* RhCl(PF3)2 on Cl-precovered Rh(111) (6.4 Cl/nm²), periodic surface cell of 1.57 square nanometres: optB88-vdW//rev-vdW-DF2 (remark: the same calculation in rev-vdW-DF2 missed its lab check on clean surfaces; it may split as it lands) change in adsorption energy relative to the clean surface (positive = weaker binding) 1.25 eV